DFT results

Compound & Symmetry & Case & Method & Remark & Result \\
\hline
InGaZnO4 (indium gallium zinc oxide) & P2/m & gallium antisite on the zinc site neighboring a nitrogen substitutional on oxygen (Ga_Zn–N_O), Ga and Zn ordered in rows, charge +1, spin 1/2, on the O site with 2 Ga and 2 Zn at a mean 2.03 Å, about Cs symmetry, nucleus: N with 3 Ga at 1.93 to 1.96 Å, part of the defect and with the most spin & r2SCAN on HSE06 geometries & in a test radical the isotropic part was over 25% off the all-electron value & isotropic part of the nitrogen-14 hyperfine tensor 59.8 MHz; nitrogen-14 anisotropic hyperfine parameter (A∥ − a)/2 39.1 MHz \\
(101)-oriented alpha-cristobalite SiO2 with 4.9 Q3 Si-OH surface sites per nm² & - & band of the torsion of OH bonded to Si (one mode per cell) at the reacting site after the step O-H* + HfBr4 → O-HfBr3* + HBr, 1.6 nm² cell & rev-vdW-DF2 & such values missed their lab check in r2SCAN+rVV10; the product may have lower forms & harmonic frequency 476 cm^-1 \\